Computed values

We ran PET-MAD (a learned potential) on O on Mo(110) under +0.8% strain and found that its energy of adsorption of oxygen at 1/4 ML surface coverage is -5.10 eV, its differential O adsorption energy from 1/4 to 1/2 ML is -4.85 eV, its adsorption energy E_ads of the O added between 1/2 and 1 ML is -4.24 eV and its frequency of the oxygen vibration normal to the surface at 1/4 ML coverage is 473 cm^-1.
When a Σ17(410) grain boundary in Cu with S for its roomy atom and its tight atom taken out is calculated with LDA (SIESTA, on a learned potential's structure, single-ζ), the specific resistance AR is 0.7232 fΩ m².
We ran BEEF-vdW (Quantum ESPRESSO, free layers: 2, k points: 12, layers: 4) on O/Cu(111) and found that its energy of adsorption of oxygen at 1/4 ML surface coverage is -1.43 eV, its differential O adsorption energy from 1/4 to 1/2 ML is -0.172 eV and its work function shift at 1/4 ML coverage is 1.03 eV.
We ran r²SCAN on the Cu Σ5(310) grain boundary co-doped with one O atom in each of interstitial voids 1 and 2 and one C atom in void 3 and found that its segregation energy per defect is -0.998 eV, its grain boundary energy (GBE) is -1.41 J/m^2 and its volume expansion per unit boundary area is 1.60 Å.
We ran LDA (Quantum ESPRESSO, on a learned potential's structure) on a (112̄3) ruthenium grain boundary (form 2) containing an interstitial sulfur impurity at position 2 and found that its segregation energy per defect is -2.22 eV and its grain boundary energy (GBE) is 1.03 J/m^2.
We ran PET-MAD (a learned potential) on the Ru(112̄1) GB and found that its grain boundary energy (GBE) is 0.68 J/m^2 and its volume expansion per unit boundary area is 0.0357 Å.
We ran PET-MAD (a learned potential) on a Σ5(210) grain boundary in rhodium with boron segregated to interstitial site 1 and found that its segregation energy per defect is -1.11 eV and its volume expansion per unit boundary area is 0.549 Å.
When atomic oxygen on the Tc monolayer supported on Ir/Re(0001) at a strain of +6% is calculated with r2SCAN (VASP), the energy of adsorption of oxygen at 1/4 ML surface coverage is -4.10 eV, the differential O adsorption energy from 1/4 to 1/2 ML is -3.80 eV, the adsorption energy E_ads of the O added between 1/2 and 1 ML is -3.27 eV and the frequency of the oxygen vibration normal to the surface at 1/4 ML coverage is 455 cm^-1.